Simulation summary

With r²SCAN on HSE06 geometries, we obtain for S on C's site next to S on C's site in C [Fd-3m] (charge -1, spin 1/2, about Cs symmetry, nucleus: C with 4 C at 1.48 to 1.56 Å, 2.43 Å from the atom with the most spin, mean of 2 alike) (remark: in a test radical the isotropic part was over 25% off the all-electron value) a ¹³C Fermi contact term a of 36.1 MHz and an anisotropic ¹³C HFC A$_{aniso}$ (A∥ = A$_{iso}$ + 2A_aniso) of 1.77 MHz.
Calculations on Au on Si's site in 4H-SiC [P63mc] (4H polytype, charge 0, spin 3/2, on the hexagonal site of Si, about C3v symmetry, nucleus: C with 3 Si at 1.85 Å and 1 Au at 2.13 Å, 2.13 Å from the atom with the most spin) with PBEsol on HSE06 geometries yield a ¹³C Fermi contact term a of 10.3 MHz, an anisotropic ¹³C HFC A$_{aniso}$ (A∥ = A$_{iso}$ + 2A_aniso) of 8.51 MHz and a Voronoi spin population of the atom of 0.330 electrons.